Calculated properties

Calculations on an In atom (bonded to 6 O; 3.61 Å from the defect) at an O vacancy (charge +2; the missing O was bonded to 2 Ga and 2 Zn; nearest metals Ga at 2.1 Å, Zn at 2.2 Å, Zn at 2.3 Å, Ga at 2.3 Å and In at 3.4 Å) in a-InGaZnO4 cooled at a rate of 3 × 10¹² K/s with r2SCAN (remark: such values missed their lab check, which had only other elements; a learned potential made the glass; the sign means little, as η is near 1) yield a C_Q(¹¹⁵In) of 216 MHz and an EFG tensor asymmetry of 0.99.